DFT results

At the transition-state theory with Eckart tunneling on ωB97M-V//ωB97X-D3(BJ) level, the gas-phase reaction Hf(CH3)2Cp2 + cyclo[NHSiH2NHSiH2] → Hf(cyclo[NSiH2NHSiH2])(CH3)2Cp + CpH (second reactant: a molecular model of a silazane ring of two Si; surface modeled: silicon nitride) (remark: not checked against measurements; a structure keeps a stray imaginary mode) shows a log10 of the reaction probability per collision (100 °C, high-pressure limit) of -23.1, a log10 of the reaction probability per collision (200 °C, high-pressure limit) of -19.6, a log10 of the reaction probability per collision (300 °C, high-pressure limit) of -17.2 and a log10 of the reaction probability per collision (400 °C, high-pressure limit) of -15.6.